According to RPBE ΔSCF on r²SCAN+rVV10 geometries, a surface Mo atom (bonded to 10 Mo, and to O of the adsorbate; 0.1 Å above the adsorbate-free surface's top heavy atom; one of 2 alike) beside the adsorbed product of the step OMe* → O* + CH3* (earlier: OMe is adsorbed alone) on bare Mo(110) (coverage 0.89 per nm²) (remark: the product may have lower forms) has a Mo 3d5/2 binding energy (referenced to the Fermi level, calibrated to one measured line) of 227.99 eV and a Mo 3d5/2 CLS relative to the substrate component of 0.10 eV.

At the PBEsol ΔSCF on r²SCAN+rVV10 geometries level, a Mo atom (in C5MoO5; bonded to 5 C, and to 2 Si and Co of the surface) of reacted Mo(CO)6 (split into C5MoO5 (on Co and Si) and CO (on Co)) on bare CoSi$_2$(111) slab whose topmost trilayer is Si–Co–Si (coverage 0.91 per nm²) (remark: its lab check passed, but had no case like this; its calibration, in a metal, may not carry over; other products may be lower; less sure for a transition metal in a compound) shows a Mo 3d5/2 binding energy (referenced to the Fermi level, calibrated to one measured line) of 228.05 eV.

At the PBEsol ΔSCF on HSE06+D3(BJ) geometries level, the mean line of the regular Mo atoms inside the monolayer MoS2 in a stack of h-BN on monolayer MoS2 (remark: one small model of the interface) shows a core-level Mo 3d5/2 binding energy (from the valence band maximum of monolayer MoS2, calibrated to one measured line) of 228.47 eV.

At the r²SCAN ΔSCF on r²SCAN+rVV10 geometries level, a Mo atom (in ClMoO2; bonded to 2 O and Cl, and to Si of the surface) of the adsorbed product of the step Si-H* + MoO2Cl2 → Si-MoO2Cl* + HCl on H-terminated Si(110) (one H per top-layer Si atom) (coverage 0.80 per nm²) (remark: its lab check passed, but had no case like this; its calibration, in a metal, may not carry over; the product may have lower forms; less sure, as electrons probably drifted into a level that the hole pulls down; less sure for a transition metal in a compound) shows a Mo 3d5/2 BE (vs. E$_{vac}$ of the adsorbate-free surface, one-point calibration to experiment) of 235.43 eV.

At the PBEsol ΔSCF on r²SCAN+rVV10 geometries level, a Mo atom (in MoO2; bonded to 2 O, and to 2 O of the surface) of the adsorbed product of the step MoO2Cl* → MoO2* + Cl* (earlier: MoO2Cl2 dissociates at its bond to Cl) on bare anatase TiO2(101) (coverage 0.86 per nm²) (remark: its lab check passed, but had no case like this; its calibration, in a metal, may not carry over; the product may have lower forms; functionals disagree widely; less sure for a transition metal in a compound) shows a Mo 3d5/2 BE (vs. E$_{vac}$ of the adsorbate-free surface, one-point calibration to experiment) of 237.02 eV.

According to PBEsol ΔSCF on r²SCAN+rVV10 geometries, a Mo atom (in F5Mo; bonded to 5 F, and to Si and Ni of the surface) of reacted MoF6 (split into F4Mo (on Ni and Si) and 2 × F (on Si)) on pristine (010) facet of Pnma NiSi (smallest lattice constant b) (coverage 0.89 per nm²) (remark: its lab check passed, but had no case like this; the thin slab distorts; the surface is metastable, as it has a lower form; its calibration, in a metal, may not carry over; other products may be lower; less sure for a transition metal in a compound) has a Mo 3d5/2 binding energy (referenced to the Fermi level, calibrated to one measured line) of 229.25 eV.

At the RPBE ΔSCF on r²SCAN+rVV10 geometries level, a Mo atom (bonded to 5 C and O, and to O of the surface) of intact adsorbed Mo(CO)6 on Ir(111) surface with a 1/4 ML (2×2) oxygen overlayer in fcc hollow sites (coverage 0.98 per nm²) (remark: its lab check passed, but had no case like this; partly dissociated, with a bond stretched by over 18%; its calibration, in a metal, may not carry over; at best metastable, as a reacted form is lower; a bond of the surface opens; less sure for a transition metal in a compound) shows a Mo 3d5/2 binding energy (referenced to the Fermi level, calibrated to one measured line) of 228.12 eV.

According to r²SCAN ΔSCF on r²SCAN+rVV10 geometries, a Mo atom (bonded to 6 F, and to Ti of the surface) of intact adsorbed MoF6 on TiN(111), with a full layer of O in the places of the next N, and H on one O in three (coverage 1.08 per nm²) (remark: its lab check passed, but had no case like this; an idealized termination; may be in another magnetic state; its calibration, in a metal, may not carry over; a bond of the surface opens; less sure for a transition metal in a compound) has a Mo 3d5/2 binding energy (referenced to the Fermi level, calibrated to one measured line) of 229.28 eV.